## PdInTe (space group F-43m)
r2SCAN results
D(E_F) with spin-orbit interaction: 0.49 per eV per atom

## Ta4Co3 (space group P6/mmm)
r2SCAN results
D(E_F) with spin-orbit interaction: 0.98 per eV per atom
E_coh (SOC): 6.38 eV atom⁻¹